With HSE06, we obtain for a pair made of H at an interstitial site and C on the O site in c-In2O3 (global-minimum configuration found for each charge state) (remark: not checked against measurements) a change in formation energy at a hydrostatic volume change of -1.5% (charge -1, Fermi level at the valence band top) of 126 meV, a change in formation energy at a hydrostatic volume change of +1.5% (charge -1, Fermi level at the valence band top) of -124 meV, a change in formation energy at -2% biaxial strain in the (001) plane in the most favourable orientation (charge -1, Fermi level at the valence band top) of 100 meV, a change in formation energy at -1% strain under uniaxial stress along [110] in the most favourable orientation (charge -1, Fermi level at the valence band top) of 16 meV and a change in formation energy at +1% strain under uniaxial stress along [110] in the most favourable orientation (charge -1, Fermi level at the valence band top) of -41 meV.

Calculations on an N atom (bonded to H and 2 Si) of intact adsorbed SiMe3(NHSiMe3) on bare RuAl(110) surface (surface coverage 1.00 nm⁻²) with PBEsol ΔSCF on r2SCAN+rVV10 geometries (remark: not checked against measurements; at best metastable, as a reacted form is lower) yield a core-level N 1s binding-energy shift (relative to N bonded to H and 2 Si in gaseous SiMe3(NHSiMe3), after adding the adsorbate-free surface's work function) of -0.60 eV.

With HISS, we obtain for a native N interstitial in beta-Si3N4 (P6_3/m) (total magnetic moment 1 μB for q = +2 and 0 μB for q = +1) (remark: such values missed their lab check) a vertical emission energy if radiative (electron capture at charge +2) of 4.61 eV and a vertical photoionization energy (hole release from charge +2) of 2.01 eV.

Calculations on the reaction CHCC* → CH* + C2* on Si-terminated CoSi2(111) precovered with 8.1 O per nm² (1.12 nm² cell) with harmonic transition-state theory on optB88-vdW//rev-vdW-DF2 (remark: the same calculation in rev-vdW-DF2 missed its lab check on clean surfaces' barriers; the surface itself rearranges; the layer rearranges into a lower form than its reference; an adsorbed state may be short-lived; the layer has a lower arrangement that the search missed; the barrier may be too high, as the path starts above the reactants' lowest state; counts from the reactant's rearranged layer; the top may be too high, as its layer is in a higher form than the reactant's; the search may have missed a lower arrangement of the layer; may include a further rebuilding of the surface) yield a log10 of the forward rate constant in s⁻¹ (200 °C) of -7.2, a log10 of the forward rate constant in s⁻¹ (300 °C) of -3.7, a log10 of the forward rate constant in s⁻¹ (400 °C) of -1.2 and a log10 of the backward rate constant in s⁻¹ (300 °C, per site at unit coverages) of 6.2.

With PBEsol ΔSCF on r2SCAN+rVV10 geometries, we obtain for an N atom (bonded to H, and to 3 Ir of the surface) of intact adsorbed NH on clean Ir(111) (surface coverage 0.98 nm⁻²) (remark: not checked against measurements) a core-level N 1s binding-energy shift (relative to N bonded to 3 H in gaseous NH3, after adding the adsorbate-free surface's work function) of -1.57 eV.

Calculations on a free-standing (111) film of 5 cation layers cut from monoclinic (P21/c) Hf0.5Zr0.5O2 (Hf and Zr in alternate planes, with 4 H2O taken up on each face per 49 Å² cell) with r2SCAN+rVV10 (remark: not checked against measurements) yield an energy relative to the bulk monoclinic (P21/c) phase and free H2O at 0 K of -49.1 meV per cation.

Calculations on Rh (Fm-3m) (under uniaxial strain perpendicular to (111), in-plane lattice parameters fixed) with r²SCAN (remark: run without spin, though a magnetic state lies lower at the highest stress) yield a volume change (at 1.2% tensile strain) of 1.2 %, a volume change (at 3% tensile strain) of 3.0 %, a volume change (at 6% tensile strain) of 6.0 % and a volume change (at 9% tensile strain) of 9.0 %.

Calculations on Au on the Hf site in monoclinic HfO2 (P2_1/c) (charge -2, spin 1/2, about C1 symmetry, nucleus: O with 3 Hf at 2.13 to 2.18 Å and 1 Au at 2.23 Å, 2.23 Å from the atom with the most spin) with HSE06 yield a principal ¹⁷O hyperfine value (smallest in size) of -50.2 MHz, a principal ¹⁷O hyperfine value (middle in size) of -50.4 MHz, a principal ¹⁷O hyperfine value (largest in size) of -112 MHz and a core-polarization part of the isotropic ¹⁷O hyperfine coupling of 16.7 MHz.

Calculations on wurtzite Al0.75Sc0.25N doped with O (6.25% of anion sites), charge-compensated by cation vacancies (2.08% of cation sites) ((0001) film, -2% biaxial strain, one Al35Sc12N45O3 SQS) with r²SCAN (remark: the same calculation in r2SCAN+rVV10 missed its lab check) yield an optical permittivity perpendicular to c of 4.62 and an optical permittivity along c of 4.78.

With HSE06 ΔSCF, we obtain for an In atom (bonded to 3 O at 2.08 to 2.16 Å and 1 N at 2.16 Å; bonded to the added N; 6.0 Å into the amorphous InGa3Zn2O8 from the interface) at an O vacancy with added N (charge -1; 6.2 Å into the amorphous InGa3Zn2O8 from the interface) in a stack of a-HfO2-coated a-InGa3Zn2O8 (remark: atoms' shifts narrowly missed their lab check; one small model of the interface; includes a wider rearrangement of the stack) a core-level In 3d binding-energy shift (relative to the same atom without the defect) of -0.29 eV.

Calculations on the Σ67 (337)[1-10] symmetric tilt grain boundary in diamond-cubic C with PBEsol (remark: from thin grains and few k-points, so it can be tenths of an eV off; a lower structure may exist) yield a highest occupied level relative to the bulk valence band maximum of -0.28 eV and a lowest empty level relative to the bulk conduction band minimum of -0.34 eV.

Calculations on the gas-phase reaction Li(OMe) → LiH + HCHO with ωB97M-V//PBE0-D3(BJ) (remark: not checked against measurements; the saddle lies below the separated products) yield an activation enthalpy at 298 K (one step) of 162.2 kJ/mol, a Gibbs energy of activation at 298 K and 1 bar (one step) of 157 kJ/mol, a Gibbs energy of activation at 500 K and 1 bar (one step) of 153 kJ/mol and a Gibbs energy of activation at 700 K and 1 bar (one step) of 148 kJ/mol.

Calculations on an O atom (bonded to 3 In and 1 Zn; 3.74 Å from the defect) at an O vacancy (charge +2; the missing O was bonded to 2 In and 2 Zn; nearest metals Zn at 2.3 Å, In at 2.6 Å, Zn at 2.8 Å, In at 2.8 Å and Ga at 3.1 Å) in amorphous In-Ga-Zn oxide (In:Ga:Zn = 5:1:3) with r²SCAN (remark: such values missed their lab check; a learned potential made the glass; includes a lasting rearrangement of the glass) yield a quadrupole coupling C_Q of ¹⁷O of 1.53 MHz and a field-gradient asymmetry η of 0.52.

Calculations on complex of one oxygen vacancy and 2 hydrogen atoms near the a-Al2O3/a-InGaZnO4 interface (0.4 Å into the a-Al2O3 from interface 2) with HISS (remark: one site in one model; not checked against measurements) yield a binding energy (positive if bound) relative to 2 free H atoms (charge +1 before and after) of 3.68 eV and a binding energy (positive if bound) relative to 2 free H atoms (charge 0 before and after) of 4.22 eV.

Calculations on the F-transfer step from adsorbed PF2O to the Ru(0001) surface, PF2O* → PFO* + F* with harmonic transition-state theory on optB88-vdW//rev-vdW-DF2 (remark: the same calculation in rev-vdW-DF2 missed its lab check on barriers) yield a log10 of the forward rate constant in s⁻¹ (200 °C) of 4.4, a log10 of the forward rate constant in s⁻¹ (300 °C) of 5.9, a log10 of the forward rate constant in s⁻¹ (400 °C) of 7.0 and a log10 of the backward rate constant in s⁻¹ (300 °C, per site at unit coverages) of 6.9.

With r²SCAN, we obtain for an unsaturated bond on three-coordinate Si (nearest neighbors Ge, O and Si) near the boundary between SiO2 and the (001) face of Si0.5Ge0.5 strained to the lattice parameter of Si (0.7 Å into the Si0.5Ge0.5 from interface 2, total charge +1, reaction: Si-H → bare Si + H in a nearby bond) (remark: one path at one site in one model; the products have a lower arrangement; the same calculation in HSE06 missed its lab check) an energy of the final state relative to the neutral passivated site alone and a hole at the valence edge of Si0.5Ge0.5 of 2.61 eV.

With DD-PBE0 on r2SCAN geometries, we obtain for an extra Ni atom in amorphous Si3N4 (Fermi level at mid-gap) (remark: not checked against measurements; a learned potential made the glass; the guest binds to a flaw of the glass in some cells) a most stable charge state of 1 e.

With HSE06, we obtain for a dangling bond of N3≡Si• type near the Si3N4 interface with both polar faces of Al0.25Ga0.75N (N-face (000-1) Al0.25Ga0.75N/a-Si3N4 interface 2, 5.1 Å into the Si3N4) (remark: one site in one model; this method missed its lab check) an isotropic Si-29 hyperfine coupling of the atom with the most spin (charge state 0) of -834.8 MHz.

Calculations on gaseous MoHCl (name: chlorohydridomolybdenum) with r2SCAN-D4//ωB97X-D3(BJ) (remark: not checked against measurements) yield a vertical ionization energy of 8.73 eV, an adiabatic ionization energy (the cation is rearranged) of 8.33 eV, a vertical electron affinity of 1.11 eV, an adiabatic electron affinity of 1.75 eV and an anion vertical detachment energy of 2.71 eV.

With DD-PBE0 on HSE06 geometries, we obtain for Ge on Zr's site in monoclinic ZrO2 (P21/c) (charge +1, spin 1/2, about C1 symmetry, nucleus: Zr with 7 O at 2.03 to 2.22 Å, 2.21 Å from the atom with the most spin) (remark: the isotropic part is numerically unsure by about 3 MHz; the isotropic part lacks core polarization) an isotropic ⁹¹Zr hyperfine coupling a of 8.98 MHz.

With r2SCAN + Kubo-Greenwood on PBEsol geometries, we obtain for randomly distributed Zr vacancies in Al3Zr (I4/mmm) (Al3Zr-type structure, defects on 23% of Zr positions, 5.8 per 100 lattice sites overall, static atoms, direction-averaged) (remark: not checked against measurements) a residual resistivity of 145 μΩ cm and a residual resistivity per defect concentration of 25 μΩ cm per % of sites.

Calculations on the reaction MoH2Cp2* → MoHCp2* + H* on Mo/N-terminated β-Mo2N(001) with rev-vdW-DF2 (remark: this method puts whole depositions too far uphill) yield a reaction energy (each species adsorbed separately) of 0.23 eV.

Calculations on COH_ads → CO_ads + H_ads on aluminum-terminated theta-phase CuAl2(001) with harmonic transition-state theory on r2SCAN+rVV10//rev-vdW-DF2 (remark: the same calculation in rev-vdW-DF2 missed its lab check on barriers) yield a log10 of the forward rate constant in s⁻¹ (200 °C) of 2.9, a log10 of the forward rate constant in s⁻¹ (300 °C) of 4.6, a log10 of the forward rate constant in s⁻¹ (400 °C) of 5.7 and a log10 of the backward rate constant in s⁻¹ (300 °C, per site at unit coverages) of 3.3.

Calculations on GaMe3 adsorbed on bare α-Al2O3(0001) (molecular adsorption, coverage 0.73 nm⁻²) with RPBE-D3//r2SCAN+rVV10 (remark: not checked against measurements; at best metastable, as a reacted form is lower in r2SCAN+rVV10) yield an adsorption energy (negative if bound) of -1.41 eV.

Calculations on La5RuPb3 (P6_3/mcm) (structure optimized with r2SCAN) with r2SCAN + Boltzmann transport with a constant relaxation time (remark: this method missed its lab check on Hall coefficients for a constant mean free path; the mean Hall coefficient's sign depends on the scattering that is assumed; so anisotropic that a polycrystal's value can lie far from the mean) yield an ordinary weak-field Hall coefficient at 295 K (negative if electron-like) (field along a) of -4.32 ×10⁻¹⁰ m³/C, an ordinary weak-field Hall coefficient at 295 K (negative if electron-like) (field along c) of -0.894 ×10⁻¹⁰ m³/C and an ordinary weak-field Hall coefficient at 295 K (negative if electron-like) (averaged over directions) of -3.18 ×10⁻¹⁰ m³/C.

Calculations on the reaction [CH3O3S]* + Hf(NMe2)4 → NMe2* + [CH3O3S]Hf(NMe2)3* (Hf(NMe2)4 = tetrakis(dimethylamido)hafnium) at a full inhibitor layer of methanesulfonic acid (bound by MeSO3H → CH3SO3* + ½ H2; 6.1 per nm²), less one molecule per cell, on bare W(110) (1.48 nm² cell) with rev-vdW-DF2//r2SCAN+rVV10 (remark: not checked against measurements) yield a reaction energy (from the separated reactants to the adsorbed products) of 1.01 eV.

With HSE06, we obtain for a vacancy of P beside a vacancy of P in the same plane in free-standing monolayer phosphorene (remark: depends on the cell's size; not checked against measurements) a binding energy (positive if they attract) (between neutral defects) of 2.12 eV.

Calculations on a Zn atom (bonded to 5 O; 3.04 Å from the defect) at interstitial H (charge +1; as a hydroxyl; nearest metals Zn at 2.5 Å, In at 2.7 Å, In at 2.7 Å, In at 2.7 Å and Zn at 2.9 Å) in amorphous In-Ga-Zn oxide (In:Ga:Zn = 2:1:3) with HSE06 on r2SCAN geometries (remark: such values missed their lab check; a learned potential made the glass; includes a lasting rearrangement of the glass) yield a quadrupole coupling C_Q of ⁶⁷Zn of 19.1 MHz.

Calculations on gaseous BH2(SiH3) (name: (silyl)borane) with ωB97M-V//ωB97X-D3(BJ) yield a B 2p share of the extra electron's orbital in the relaxed anion of 83 %, a H 1s share of the extra electron's orbital in the relaxed anion of 10 %, a share of the extra electron's orbital in the relaxed anion that lies outside the free atoms' occupied shells of 4 % and a root-mean-square radius of the extra electron's orbital in the relaxed anion of 1.9 Å.

With PBE0-D3(BJ)//ωB97X-D3(BJ), we obtain for the gas-phase ion-pair formation e⁻ + BH2I → BH2⁺ + I⁻ + e⁻ (remark: not checked against measurements) a thermochemical threshold energy at 0 K of 9.18 eV.

Calculations on the gas-phase reaction HfCl3(NEtMe) → HfCl2(NEtMe) + Cl with a collision-limit estimate on ωB97M-V//PBE0-D3(BJ) (remark: not checked against measurements) yield a log10 of an upper bound on the high-pressure rate constant in s⁻¹ (200 °C) of -40.1, a log10 of an upper bound on the high-pressure rate constant in s⁻¹ (300 °C) of -30.1 and a log10 of an upper bound on the high-pressure rate constant in s⁻¹ (400 °C) of -23.2.

With r²SCAN, we obtain for a free-standing [100] NW (diameter 1.05 nm) of NiSi2 (Fm-3m) (36-atom Ni12Si24 repeat unit) a mean change in bond length on relaxing from the ideal cut of -1.3 % and a largest distance between nuclei across the wire of 9.8 Å.